Simulation summary

## hydroxylated α-cristobalite SiO₂(101) (single silanols, 4.9 OH/nm²), band of the Mo-O stretch of OH bonded to Mo (one mode per cell) at the reacting site before the step O-MoCl3(OH)* + H2O → O-MoCl2(OH)2* + HCl (earlier: MoCl5 binds at O-H and loses Cl as HCl, then H2O replaces the grafted group's Cl with OH, releasing HCl), cell area 1.6 nm²
rev-vdW-DF2 results
mean length of the stretching bonds: 1.871 Å